formula & symmetry & system & method & remark & result \\
\hline
rhombohedral InGaAl2P4 & R3m & (11-20) slab, film 3.9 angstroms in thickness & HSE06+D3(BJ) & - & calculated bandgap 2.76 eV \\
orthorhombic Mg4ZnO5 & Immm & - & HSE06@PBE & - & calculated bandgap 4.97 eV \\
rock-salt HfN & Fm-3m & neutral Hf vacancy, 32-atom cell, N-rich & r2SCAN & doubtful & ΔEf -2.19 eV \\
rhombohedral Si2GeSn & R3m & (11-20) slab, 4.1 Å layer with hydrogen surface passivation & PBEsol & - & slab thickness between the outermost non-H nuclei 2.171 angstrom; minimum pair distance r_min (H atoms omitted) 2.349 angstrom \\